With r2SCAN ΔSCF on r2SCAN+rVV10 geometries, we obtain for a surface Al atom (bonded to 3 N, and to C of the adsorbate; 0.1 Å above the adsorbate-free surface's top heavy atom) beside intact adsorbed GaMe3 on bare AlN(10-10) (coverage 1.08 per nm²) (remark: its lab check passed, but had no case like this; partly dissociated, with a bond stretched by over 18%; at best metastable, as a reacted form is lower) an Al 2p3/2 core-level shift with respect to the substrate line of 0.03 eV, an initial-state contribution to the Al 2p3/2 core-level shift relative to the substrate peak of -0.05 eV and a screening component of the substrate-referenced aluminum 2p3/2 binding-energy shift of 0.08 eV. Calculations on an isolated TiO2(101) slab of 4 cation layers cleaved from bulk anatase (I41/amd) (2×1 cell, with 2 HCl taken up on each face per 39 Å² cell) with r2SCAN+rVV10 (remark: not checked against measurements; sensitive to the arrangement of H; the k-mesh can miss a band edge) yield an ionization energy averaged over both surfaces of 8.14 eV, an average electron affinity (EA) of the top and bottom surfaces of 5.66 eV and a theoretical VBM–CBM gap (counting any surface states) of 2.5 eV. Calculations on cyclo[CH(O)CHCHCHCH](ads) on W(110) with rev-vdW-DF2 yield a closest O(ads)–W(surf) contact of 2.10 angstrom, a closest C(ads)–W(surf) contact of 2.13 angstrom, an intra-adsorbate O–C bond length of 1.47 angstrom and a maximum C–C bond distance in the adsorbate of 1.53 angstrom. Calculations on bis(ethylcyclopentadienyl)ruthenium adsorbed on a full inhibitor layer of butanal (bound by butanal → C4H7O* + ½ H2; 3.8 per nm²) on clean ruthenium (0001) surface (1.57 nm² cell) with r2SCAN+rVV10 (remark: not checked against measurements) yield an adsorption energy for molecular (undissociated) adsorption, negative if favourable of -0.82 eV. Calculations on the aqueous cleavage of the Si-O bond of Si(CH2Cl)(OH)2-OSiH3 (a cluster model of a low-k film or a silane's monolayer) by H3PO4 (3 further explicit waters, etchant at 1 mol/L, associative path) with LC-ωPBE-D3(BJ)/SMD//B3LYP-D4 (remark: this method missed its lab check) yield an effective activation Gibbs energy at 25 °C (maximum rise above the lowest preceding minimum, reactants included) of 76.4 kJ mol⁻¹ and a log10 of the Eyring rate constant per bond (s⁻¹) at 25 °C and 1 M etchant of -0.6. With optB88-vdW//rev-vdW-DF2, we obtain for the reaction CHNC(CH3)NC* + O* → CNC(CH3)NC* + OH* on Rh(111) (remark: not checked against measurements) a Δ_rE for separately adsorbed species of -0.03 eV. Calculations on the reaction Ru(tmm)(CO)2* + H2 → Ru(tmm)(CO)(H2)* + CO on amorphous Si3N4 with 4.3 NH2 and 4.3 NH per nm², carrying the product of Ru(tmm)(CO)3 → Ru(tmm)(CO)2* + CO (1.16 nm² cell) with optB88-vdW//r2SCAN+rVV10 (remark: not checked against measurements; a lower path may exist; its edge-sharing tetrahedra may be unusually reactive; one patch of a glass that a learned potential made; the slab has a lower form) yield an activation barrier from the adsorbed state of 1.95 eV and an apparent activation energy relative to the separated reactants of 1.82 eV. With r2SCAN-D4//ωB97X-D3(BJ), we obtain for the gas-phase dissociation CH2I2 → CH2I + I (remark: not checked against measurements) a BDE(0 K) of 1.97 eV. With rev-vdW-DF2, we obtain for NH3* → NH2* + H* on Mo(110) precovered with 2.7 N(CH3)2/nm² (1.12 nm² cell) (remark: not checked against measurements) a Δ_rE for separately adsorbed species of -1.10 eV. Calculations on the reaction Al(N(CH3)2)(acac)* → Al(acac)* + N(CH3)2* on Al-terminated RuAl(100) (acac: acetylacetonate) with rev-vdW-DF2 (remark: this method puts whole depositions too far uphill) yield a Δ_rE for separately adsorbed species of 0.91 eV. With LAK on r2SCAN geometries, we obtain for an O atom (bonded to 2 Ga and 1 Zn; 3.80 Å from the defect) at an O vacancy (charge +2; the missing O was bonded to 1 Ga and 2 Zn; nearest metals Zn at 2.4 Å, Zn at 2.6 Å, Ga at 2.8 Å, Ga at 3.4 Å and Ga at 3.4 Å) in amorphous indium gallium zinc oxide with an atomic ratio of In:Ga:Zn = 1:3:2 (remark: such values missed their lab check; a learned potential made the glass) a ¹⁷O quadrupolar coupling constant C_Q of 3.58 MHz. With PBE0-D3(BJ)//ωB97X-D3(BJ), we obtain for dissociative electron capture by Ga(SiH3) to form Ga + SiH3⁻ in the gas phase (remark: not checked against measurements) a 0 K thermochemical threshold energy of 0.92 eV. With r2SCAN+rVV10, we obtain for the tetragonal P42/nmc phase of Hf0.5Zr0.5O2 with Ga (3.12% of cation sites) and Sc (3.12% of cation sites), charge-balanced by vacancies on 1.56% of the O sublattice (stress-free, one quasi-random Hf15Zr15GaScO63 cell) a cell volume normalized per cation site of 33.19 Å³. With HSE06, we obtain for Al on Si's site in a stack of amorphous SiO2 between Ru(0001) electrodes with 1.1 more O per nm² (10.3 Å from the electrode's outer plane at interface 1, in the amorphous SiO2, at a site bonded to 4 O, 10.5×10¹³ per cm²) (remark: one site in one model; a lone defect's would differ; includes a false magnetism of the electrode; far spins add noise; a hybrid's energy for a metal is a doubtful reference; not checked against measurements) a formation energy at the electrode's Fermi level (against fcc Al and Si) of 1.33 eV. Calculations on perovskite-phase SrTiO3 with La occupying 1 of the Sr sites and Al occupying 1 of the Ti sites in 4 formula units (lowest arrangement found, (110) film at 0% biaxial strain, space group P1, pseudocubic axes a ≤ b, single domain at 0 K and fixed strain) with PBEsol (remark: the same calculation in r2SCAN+rVV10 missed its lab check; for one orientation of the dopants; the cell is polar, so this may be a frozen ferroelectric's response; omits the quantum motion that keeps real SrTiO3 non-polar) yield a mean static relative permittivity of 108, an out-of-plane static dielectric constant of 118, a total (electronic + ionic) dielectric constant along a of 109, a static relative permittivity along the b axis of 156 and a static dielectric constant along c of 59.8. Calculations on a 6-atom Cu cluster on TiN(111), with a full layer of F in the places of the next N (lowest flat-lying form) with r2SCAN+rVV10 (remark: an idealized termination) yield a d_min(Cu-Cu) in the cluster of 2.30 angstrom, a nearest-neighbor distance to a surface F atom of 2.68 angstrom, a net Bader charge of the cluster of 0.20 e, a total Hirshfeld spin moment of the cluster of 0.0 Bohr magnetons and an adhesion energy relative to the free cluster frozen in its supported geometry (positive = bound) of 0.83 eV. With LAK on r2SCAN geometries, we obtain for a Zn atom (bonded to 4 O; 3.31 Å from the defect) at an O vacancy (charge +2; the missing O was bonded to 1 In and 3 Zn; nearest metals Zn at 2.2 Å, In at 2.4 Å, Zn at 2.8 Å, Ga at 3.0 Å and Zn at 3.0 Å) in amorphous indium gallium zinc oxide with an atomic ratio of In:Ga:Zn = 1:3:6 (remark: such values missed their lab check; a learned potential made the glass) a ⁶⁷Zn quadrupolar coupling constant C_Q of -22.8 MHz. Calculations on Zr on Mo's site in free-standing monolayer 2H-MoTe2 with r2SCAN+rVV10 with spin–orbit coupling (remark: its spin or shape changed in this method; such values missed their lab check) yield a (+/0) level relative to the valence band maximum of -0.24 eV, a (+/0) level's depth below the conduction band minimum of 1.27 eV, a (+1/0) charge transition level relative to the vacuum level of -5.18 eV, a (0/−) level relative to the valence band maximum of 0.35 eV, a (0/−) level's depth below the conduction band minimum of 0.69 eV and a (0/-1) charge transition level relative to the vacuum level of -4.60 eV. With PBEsol, we obtain for wurtzite AlN with 16.7% Ca and 16.7% Hf on the cation sublattice ((0001) film at 0% biaxial strain, one quasi-random Al32Ca8Hf8N48 cell) (remark: not checked against measurements) a cell length a of 3.303 angstrom and a c of 5.135 angstrom. Calculations on the one-electron reduction of [VOF(OH)(H2O)3]⁺ to [VOF(H2O)4]⁺ with uptake of one H⁺ in water with ωB97M-V/C-PCM//B3LYP-D4 with no outer waters (remark: the same calculation in ωB97M-V/SMD missed its lab check) yield an E⁰ vs. standard hydrogen electrode of 1.48 V. With binary-encounter-Bethe (BEB) theory on Hartree-Fock orbitals with an ωB97M-V threshold, we obtain for gaseous SiH(SiH3)2 (name: hydridobis(silyl)silicon) (remark: not checked against measurements) a total cross section for ionization by electron impact at 50 eV of 12.8 Å², a total cross section for ionization by electron impact at 70 eV of 12.7 Å², a total cross section for ionization by electron impact at 100 eV of 11.7 Å², a total cross section for ionization by electron impact at 200 eV of 8.49 Å², a total cross section for ionization by electron impact at 500 eV of 4.65 Å² and a total cross section for ionization by electron impact at 1000 eV of 2.74 Å². Calculations on the gas-phase dissociation SnF4(NMe3) → SnF3(NMe3) + F with PBE0-D3(BJ)//ωB97X-D3(BJ) (remark: not checked against measurements) yield a BDE(0 K) of 4.64 eV. With HISS, we obtain for an O-Al2 dangling bond near the amorphous-Al2O3/monolayer-MoS2 heterointerface (1.8 Å into the amorphous Al2O3 from interface 1) (remark: one site in one model; the glass itself may hold the carrier; the same calculation in HSE06 missed its lab check) a 0/-1 transition energy above the valence-band top of single-layer MoS2 of 0.09 eV. Calculations on the gas-phase dissociative ionization e⁻ + SeMe2 → SeMe + CH3⁺ + 2 e⁻ with CCSD(T)//ωB97X-D3(BJ) (remark: not checked against measurements) yield a 0 K thermochemical threshold energy of 12.42 eV.